## LiNp2Cl11 (Ibam)
r2SCAN+rVV10 results
absolute value of the spin moment μS at the Np site (SOC included): 1.97 μB

## Cs2LiYbI6 (Fm-3m, cubic)
r2SCAN+rVV10 results
absolute value of the spin moment μS at the Yb site (SOC included): 0.56 μB
net spin moment with SOC: 0.74 μB per formula unit

## CsLiNpBr5 (C2/c)
r2SCAN+U results
absolute value of the spin moment μS at the Np site (SOC included): 3.65 μB

## MnGaSn (I4/mmm, tetragonal)
r²SCAN results
absolute value of the spin moment μS at the Mn site (SOC included): 3.62 μB